With MS-B86bl, we obtain for LaRh2 (space group P63/mmc, #194) an electronic density of states near the Fermi level (within about 0.4 eV) of 0.699 states/eV per atom.
Calculations on LuAuAl (space group P31m, #157) with HSE12s yield an electronic density of states near the Fermi level (within about 0.4 eV) of 0.410 states/eV per atom.
With DFT-LDA, we obtain for W2CrPdN (space group P4/mmm) an electronic density of states near the Fermi level (within about 0.4 eV) of 0.924 states/eV per atom.
With AM05, we obtain for Pd substituting for Ag (8-fold site) in SrAg4Zn (space group P-6m2) (1 in 24) an electronic density of states near the Fermi level (within about 0.4 eV) of 0.410 states/eV per atom.
Calculations on ZrTaCo4 (space group F-43m, #216) with r2SCAN meta-GGA yield an electronic density of states near the Fermi level (within about 0.4 eV) of 1.047 states/eV per atom, a spin polarization near E_F of 4.69 % and a maximum local spin moment of 1.433 μB.
Calculations on D019 Ti3Sn with r2SCAN meta-GGA yield an electronic density of states near the Fermi level (within about 0.4 eV) of 1.110 states/eV per atom.
With GGA-PBEsol, we obtain for the O_N defect (site 1 of 4) in ordered Hf0.125Zr0.875N (space group P-6m2, #187) (dopant: O, 4.17%) an electronic density of states near the Fermi level (within about 0.4 eV) of 0.273 states/eV per atom.
With HSE06 hybrid DFT, we obtain for the V_Pd^0 defect (site 2 of 2) in CaYPd6 (space group P-6m2, #187) (24 atoms per supercell) an electronic density of states near the Fermi level (within about 0.4 eV) of 0.276 states/eV per atom.